First-principles data

Q: What does DFT (PBEsol) give for Na2HOCl (P21/m)?
A: The average high-frequency dielectric constant is 2.516 and the zero-frequency electronic refractive index (directional average) is 1.586.